At the DFT (PBEsol) level, cubic CaTiF6 [Fm-3m] ((001) biaxial strain, ε∥ = +2%, ε⊥ = 0) shows a strain energy of 6.715 meV/atom and a ⟨σ∥⟩ (tension positive) of 2.914 GPa.
At the EAM (force field) level, monoclinic ordered W0.25Mo0.75 [P2/m] (uniaxial ε_[001] = +1.5%, ε⊥ = 0) shows a strain energy of 5.053 meV/atom and a σ (uniaxial, tension positive) of 6.755 GPa.
According to DFT (r2SCAN), cubic CuBC4N4 [P-43m] (+1% isotropic strain within the (110) plane) has a strain energy of 0.346 meV/atom and a ⟨σ∥⟩ (tension positive) of 0.505 GPa.
According to DFT (PBEsol), tetragonal ordered Cs0.5Rb0.5H [P4/mmm] (-1.2% isotropic strain within the (110) plane) has a strain energy of 0.857 meV/atom and a ⟨σ∥⟩ (tension positive) of -0.430 GPa.
According to DFT (PBEsol), rhombohedral RbYS2 [R-3m] ([11-20], [0001] shear strain component = +1.2%) has a strain energy of 0.337 meV/atom and a shearing stress of 0.341 GPa.
At the PBEsol+D3(BJ) level, perovskite RbCaH3 (+2.4% isotropic strain within the (001) plane) shows a strain energy of 4.017 meV/atom and a ⟨σ∥⟩ (tension positive) of 1.478 GPa.
At the MACE-MPA-0 (machine-learned potential) level, triclinic FeCo3Pd [P-1] (+0.5% [010] uniaxial strain) shows a strain energy of 0.173 meV/atom and a σ (uniaxial, tension positive) of 0.912 GPa.
According to DFT-LDA, an ultrathin sheet of As2Se3 (strained +2.4% along both in-plane axes) has a strain energy of 6.831 meV/atom and an avg. in-plane σ2D (tension > 0) of 1.225 N/m.
At the PET-OMat-S (machine-learned potential) level, tetragonal FeTi2Si2 [P4/mbm] (+1% isotropic strain within the (100) plane) shows a strain energy of 2.096 meV/atom and a ⟨σ∥⟩ (tension positive) of 2.325 GPa.
According to DFT (r2SCAN), trigonal GeSi5 [P3m1] (uniaxial ε_[11-20] = +2.4%, ε⊥ = 0) has a strain energy of 6.825 meV/atom and a σ (uniaxial, tension positive) of 4.406 GPa.
At the PET-OMat-S (machine-learned potential) level, Cu2HgSnS4 [I-42m] (-1% biaxial strain in the (001) plane) shows a strain energy of 0.908 meV/atom and a ⟨σ∥⟩ (tension positive) of -0.689 GPa.
According to DFT (PBEsol), orthorhombic PbCd2STe2 [Imm2] (+1% isotropic strain within the (001) plane) has a strain energy of 0.574 meV/atom and a ⟨σ∥⟩ (tension positive) of 0.276 GPa.
At the N12 level, ZnGa2Se4 [Fd-3m] (-4.5% uniaxial strain along [110], other dimensions held) shows a strain energy of 18.78 meV/atom and a σ (uniaxial, tension positive) of -6.064 GPa.
According to DFT (PBEsol), stannite Cu2ZnSiTe4 [I-42m] ((110) biaxial strain, ε∥ = +3%, ε⊥ = 0) has a strain energy of 18.36 meV/atom and a ⟨σ∥⟩ (tension positive) of 3.586 GPa.
At the SevenNet-0 (machine-learned potential) level, monoclinic SnBi4S7 [Cm] (-1.5% [100] uniaxial strain) shows a strain energy of 0.439 meV/atom and a σ (uniaxial, tension positive) of -0.350 GPa.
According to DFT (r2SCAN), monoclinic Ca3V2O8 [C2/m] (-2.25% [010] uniaxial strain) has a strain energy of 2.667 meV/atom and a σ (uniaxial, tension positive) of -2.718 GPa.